Calculated properties

BaAs2 (Pc) was studied in r2SCAN and r2SCAN+rVV10, where its maximum polar-mode LO frequency ω_LO equals 246 cm⁻¹. Within r2SCAN, ZnTiSiO5 (Cc) is found to have a maximum polar-mode LO frequency ω_LO of 1067 cm⁻¹. Within r2SCAN, KAgO (I4/mmm) is found to have a maximum polar-mode LO frequency ω_LO of 547 cm⁻¹. Mg2ZrSnO6 (R3) was studied in r2SCAN, where its maximum polar-mode LO frequency ω_LO equals 745 cm⁻¹. KCuHfS3 (Cmcm) was studied in r2SCAN, where its maximum polar-mode LO frequency ω_LO equals 325 cm⁻¹. Within r2SCAN, CaSc2ZrO6 (R3) is found to have a maximum polar-mode LO frequency ω_LO of 711 cm⁻¹. MgMnGa4Se8 (P-4) was studied in r2SCAN+rVV10 and HSE06, where its maximum polar-mode LO frequency ω_LO equals 317 cm⁻¹. Within PBEsol+U, double perovskite La2CoIrO6 is found to have a maximum polar-mode LO frequency ω_LO of 636 cm⁻¹. YScN2 (R-3m) was studied in r2SCAN, where its maximum polar-mode LO frequency ω_LO equals 598 cm⁻¹. Ba3MgTiWO9 (P6_3mc) was studied in r2SCAN, where its maximum polar-mode LO frequency ω_LO equals 826 cm⁻¹. Within r2SCAN, NaSb3F10 (P6_3) is found to have a maximum polar-mode LO frequency ω_LO of 600 cm⁻¹. La2MgTiO6 (R-3) was studied in r2SCAN (remark: has imaginary modes), where its maximum polar-mode LO frequency ω_LO equals 697 cm⁻¹. Within r2SCAN, Rb2Pt(CN)4 (Imma) is found to have a maximum polar-mode LO frequency ω_LO of 2182 cm⁻¹. Within r2SCAN, Be2SeS (P-4m2) is found to have a maximum polar-mode LO frequency ω_LO of 624 cm⁻¹. Within r2SCAN, Föppl-structure Li2O2 is found to have a maximum polar-mode LO frequency ω_LO of 705 cm⁻¹. Within r2SCAN, Ca(BF4)2 (C2/m) is found to have a maximum polar-mode LO frequency ω_LO of 1284 cm⁻¹.